Computed values

one Si atom in Pd(111) (substitutional site, top surface layer)
functional: BEEF-vdW on rescaled rev-vdW-DF2 geometries
remark: the same calculation in rev-vdW-DF2 missed its lab check on pure metals
substitution energy (Si taken from solid Si, Pd returned to solid Pd): -1.96 eV
segregation energy (from the like site 4.5 Å deep, negative if this site is favored): -0.19 eV

Cl-terminated Si(100)-(2×1), one Cl per surface dimer atom, reaction Cl* + aniline → NHPh* + HCl, 1.18 nm² surface unit cell, gas-phase pressure of 10 Pa
functional: transition-state theory on r2SCAN+rVV10
remark: this method missed its lab check on sticking probabilities; the saddle may be that of another motion
Arrhenius activation energy of the reaction from the adsorbed state (250 °C): 0.76 eV
log10 of the prefactor of the reaction from the adsorbed state in s⁻¹ (250 °C): 11.0
log10 of the rate constant of the reaction from the adsorbed state in s⁻¹ (250 °C): 3.7
log10 of the reverse rate constant in s⁻¹ (250 °C): 6.8
log10 of the reaction probability per collision (250 °C): -9.9

CH2CCC* dissociation into CH2C* and C2* on the Ni/Si-terminated NiSi(111) surface
functional: rev-vdW-DF2
remark: not checked against measurements
reaction energy (each species adsorbed separately): 0.51 eV

amorphous InGaZnO4 quenched at 270 K/ps, O atom (bonded to 1 In, 1 Ga and 1 Zn at 1.86 to 2.04 Å), quenched structure 5, no defects
functional: LAK on r2SCAN geometries
remark: such values missed their lab check; a learned potential made the glass
quadrupole coupling C_Q of ¹⁷O: 4.10 MHz

gaseous MgS, name: magnesium monosulfide
functional: B2GP-PLYP-D3(BJ)//ωB97X-D3(BJ)
remark: not checked against measurements
vertical ionization energy: 7.76 eV
adiabatic ionization energy: 7.66 eV
vertical electron affinity: 1.95 eV
adiabatic electron affinity: 2.02 eV
anion vertical detachment energy: 2.03 eV

gas-phase dissociation Hf(tBu)Cl3 → HfCl3 + tBu
functional: r2SCAN-D4//ωB97X-D3(BJ)
remark: not checked against measurements
bond dissociation energy at 0 K: 2.73 eV

gas-phase dissociation P(NMe2)⁻ → P⁻ + NMe2
functional: ωB97M-V//ωB97X-D3(BJ)
remark: not checked against measurements
dissociation energy at 0 K: 2.79 eV

the reaction Ti(CH3CH(CH3)O)(NH)* → Ti(NH)* + CH3CH(CH3)O* on N/Ti-terminated TiN(100)
functional: harmonic transition-state theory on r2SCAN+rVV10//rev-vdW-DF2
remark: the same calculation in rev-vdW-DF2 missed its lab check on barriers
log10 of the forward rate constant in s⁻¹ (200 °C): -11.3
log10 of the forward rate constant in s⁻¹ (300 °C): -7.1
log10 of the forward rate constant in s⁻¹ (400 °C): -4.2
log10 of the backward rate constant in s⁻¹ (300 °C, per site at unit coverages): 6.8

the reaction Mo(EtCp)2* → Mo(cyclo[C(CH2CH2)CHCHCHCH])(EtCp)* + H* on Mo(110)
functional: harmonic transition-state theory on optB88-vdW//rev-vdW-DF2
remark: the same calculation in rev-vdW-DF2 missed its lab check on barriers
log10 of the forward rate constant in s⁻¹ (200 °C): 5.4
log10 of the forward rate constant in s⁻¹ (300 °C): 6.7
log10 of the forward rate constant in s⁻¹ (400 °C): 7.5
log10 of the backward rate constant in s⁻¹ (300 °C, per site at unit coverages): 3.9

non-crystalline In2O3, O atom (bonded to 3 In; 3.92 Å from the defect) at interstitial H (charge -1; as H on metal; nearest metals In at 1.9 Å, In at 1.9 Å, In at 2.6 Å, In at 2.6 Å and In at 3.8 Å)
functional: HSE06 on r2SCAN geometries
remark: such values missed their lab check; a learned potential made the glass; usually not the lowest form at this charge
quadrupole coupling C_Q of ¹⁷O: 5.66 MHz

aqueous oxidation of the Si-B bond of SiH2(OH)-BH3⁻ (a cluster model of boron-doped silicon) by H2O2, 3 extra explicit waters, c(etchant) = 1 mol/L, oxidation in one step
functional: DLPNO-CCSD(T)/CBS//B3LYP-D4 plus ωB97M-V/SMD solvation
remark: this method missed its lab check; B3LYP-D4 and ωB97M-V disagree, so the saddle may be misplaced
Gibbs energy barrier at 25 °C (largest rise from the reactants or any minimum reached first): 124.1 kJ/mol
log10 of the Eyring rate per bond in s⁻¹ (25 °C, 1 mol/L of etchant): -8.9

polar o-Hf0.5Zr0.5O2 co-doped on the cation sublattice with Ga (3.12%) and Ta (3.12%), stress-free, Hf15Zr15GaTaO64 SQS supercell, one configuration
functional: r2SCAN+rVV10
volume per cation site: 33.34 Å³
mean polar displacement of the anions from their fluorite sites: 0.277 Å

intermediate in the aqueous cleavage of the Si-H bond of Si(OH)-H on an edge of a ten-atom cage cut from silicon and capped with H, as on a (100) face (a cluster model of silicon) by HF, 3 further explicit waters, etchant at 1 mol/L, associative path; at this point: adduct
functional: B3LYP-D4/C-PCM
Si-H distance (bond to the leaving group): 1.494 Å
Si-F distance (new bond): 1.845 Å
angle between the new bond and the bond to the leaving group: 87 degrees

a free-standing (001) film of 6 cation layers cut from monoclinic (P21/c) HfO2, with 1 × (O replaced by 2 F) on each face per 26 Å² cell
functional: HSE06 on r2SCAN+rVV10 geometries
remark: not checked against measurements; the k-mesh can miss a band edge
electron affinity (from the bulk band edge, mean of both faces): 2.78 eV

ZB GaAs, Al interstitial (Al_i), BTE-RTA, T = 300 K, q = +3, n_def = 1e20 cm⁻³, carrier-phonon scattering not included
functional: HSE06 (partly with r2SCAN force constants) + T-matrix and Boltzmann transport
remark: the same calculation in r2SCAN missed its lab check on dopants that give free carriers; the defect's scattering is probably a little low
phonon frequency (below which 50% of the heat is carried): 1.3 THz
phonon mean free path (below which 50% of the heat is carried): 400 nm

amorphous In-Ga-Zn-O (In:Ga:Zn = 1:1:4), O atom (of a hydroxyl; neighbours Zn at 2.01 Å (which has 5 O), Zn at 2.05 Å (4 O), Zn at 2.12 Å (5 O); H at 0.976 Å; 0.98 Å from the defect) at an O vacancy holding two H (charge +2; as one H on metal and a hydroxyl; the missing O was bonded to 4 Zn; nearest metals Zn at 2.0 Å, Zn at 2.3 Å, Zn at 2.3 Å, Zn at 2.3 Å and Zn at 3.5 Å)
functional: HSE06 ΔSCF on r2SCAN geometries
remark: a learned potential made the glass; without the cell's charged background, about 0.2 eV higher per unit of positive charge
core-level O 1s binding-energy shift (relative to its element's mean in the defect-free film): 1.70 eV